Calculated properties

compound; symmetry; system; method; remark; maximum zone-center phonon frequency (no LO-TO splitting) [cm⁻¹]
In2GaAlSb4; Amm2, No. 38; ε_biax = +0.5% in the (001) plane; PBEsol; without LO-TO splitting; 296
Ti5VRhNi; Pmm2; -; PET-OMat-S (machine-learned potential); without LO-TO splitting; 319